DFT results

| Crystal | Case | Theory | Remark | Net Ir growth per cycle (400 °C) [atoms/nm²] |
|---|---|---|---|---|
| thermal ALD of Ir on Ir(111) from Ir(C2H4)2(acac), then SiH(CH3)3 | doses: 10 Pa for 2 s then 100 Pa for 10 s, with 5 s purges, acac: acetylacetonate | a mean-field microkinetic model on r2SCAN+rVV10//rev-vdW-DF2 (worse than guessing on published processes) | this model missed its lab check; the model has no sink for the precursor's carbon, so any that stays limits growth; unlimited, CVD-like growth from an endless supply of gas, with solid C favoured | 0.48 |